Calculated properties

Compound & System & Functional & Remark & Quadrupole coupling C_Q of ¹⁷O [MHz] & Field-gradient asymmetry η \\
\hline
reduced-density amorphous InGaZnO4 (ρ = 5.24 g cm⁻³) & O atom (bonded to 2 Ga and 1 Zn; 3.88 Å from the defect) at interstitial H (charge -1; as H on metal; nearest metals Ga at 1.5 Å, Zn at 2.7 Å, Ga at 2.8 Å, Ga at 3.0 Å and In at 3.0 Å) & r2SCAN & such values missed their lab check; a learned potential made the glass; usually not the lowest form at this charge & 4.91 & 0.75 \\